Computed values

crystal & system & theory & remark & result \\
\hline
m-HfO$_{2}$ & Ni dopant on a Hf site (Ni$_\text{Hf}$) & r2SCAN with HSE06 band edges & less sure for a partly filled d or f shell; a charge may not be stable; an unsure finite-size correction; the host's gap may be too narrow; this method missed its lab check & transition level above valence band (-3/-4) 5.66 eV; transition level below conduction band (-3/-4) 0.02 eV \\
4H-SiC & Ba dopant on a Si site (Ba$_\text{Si}$), on the 2a site with 4 C neighbours at a mean 1.88 Å & r2SCAN with HSE06 band edges & the host's gap may be too narrow & transition level above valence band (-1/-2) 2.08 eV; transition level below conduction band (-1/-2) 1.06 eV \\